Calculated properties

Formula & Symmetry & System & Functional & Calculated bandgap energy [eV] & lab value \\
\hline
ZnO & R-3m & in the NiO lattice & PBE+U & 1.23 & unstrained ZnO (P63mc): band gap = 3.44 eV (0 K, direct) \\